Calculated properties

[HSE] BaTe₃ (barium tritelluride) [P4̄2₁m, #113]: least vertical distance from the electrons' band to the next, near its edge, in HSE06, up to 5 eV = 0.24 eV